DFT results

At the r2SCAN level, Co2SiGe3 (Pn-3m) shows a volume per atom of 14.0 Å^3/atom.